First-principles data

With r2SCAN+rVV10, we obtain for a surface W atom (bonded to 10 W, and to Zn of the adsorbate; level with the adsorbate-free surface's top heavy atom; one of 3 alike) beside reacted ZnEt2 (split into C2H5Zn (on W) and C2H5 (on W)) on clean (110) surface of tungsten (at a coverage of 0.88/nm²) (remark: other products may be lower) a shortest W-W bond distance of 2.67 Å, a longest W–W bond of 3.19 Å and a d(W–Zn_ads) of 2.71 Å.